DFT results

compound	system	theory	remark	defect-induced Si 2p core-level binding energy shift (initial-state approximation, single atom at 4.2 Å from the defect centre, highest-valued of 3 groups there) [eV]
film of HfO2 on SiO2-covered Si(001)	interstitial O (charge 0; 1.4 Å into the amorphous SiO2 from the Si/SiO2 interface at the channel's upper face; nearest its centre are O at 0.0 Å, Si at 1.6 Å and Si at 1.6 Å) in a stack	PBEsol on HSE06 geometries	atoms' shifts narrowly missed their lab check; one small model of the interface; atoms move off their sites	0.37